Simulation summary

* (100) ferroelectric orthorhombic ZrO₂ surface, thickness t = 8.0 Å: DFT-LDA (remark: doubtful) ionization potential 7.74 eV
* (112̄0) SrSi₂ surface (P3̄m1), thickness t = 4.0 Å: DFT (PBE) theoretical VBM–CBM gap 0.00 eV; vs measured: bulk SrSi2 (SrSi2 type, P4332): band gap = 0.04 eV (thermal gap from carrier density at 180-300 K, Hall carrier density)
* cubic SrTiO3 (Pm-3m), neutral Sr vacancy, 40-atom cell: TPSS (remark: doubtful) net spin magnetic moment per cell 0.000 μ_B
* ZrSSe (Imma), P substituting for Se, 1 in 8: DFT (PBE) substitutional energy 2.01 eV
* roquesite (CuInS₂), (110) facet, thickness t = 3.9 Å: MACE-MPA-0+D3(BJ) (machine-learned potential) E_surf 0.59 J/m^2
* Be2CdZnSe4 (Cm): DFT (PBEsol) volume per atom 20.6 Å³ per atom
* SrCaTiSnO₆ (I4̄): rigid-ion Morse (force field) volume per atom 12.3 Å³ per atom
* Ga₃Al₅Sb₃As₅ (Cm): TPSS reciprocal of the direction-averaged inverse hole effective mass 0.149 m0
* CdHgSTe (P3m1), V substituting for Cd, under +0.8% of biaxial strain in the (0001) plane (on the ordered crystal's own axes), 25% V: r2SCAN meta-GGA (remark: doubtful: the moment doesn't fit the electron count, so bands are partly filled on this k-mesh) theoretical E_LUMO − E_HOMO 0.000 eV
* Fe2PtPd (Pmmm), (110) surface, 4.3 Å film: PET-OMat-S (machine-learned potential) E_surf 1.64 J/m^2
* (112̄0) ZnSiN₂ surface (P3m1), thickness t = 6.1 Å: HSEsol E_vac − E_CBM 3.62 eV
* BN (Fmm2), two-dimensional structure, number of layers: 5: rev-vdW-DF2 average distance from each atom to its closest neighbor 1.450 Å, mean interlayer distance 3.318 Å